compound; space group; method; plasma energy of the free electrons [eV]
Mo₄N₃; #44; r2SCAN, from the optical spectrum; 4.24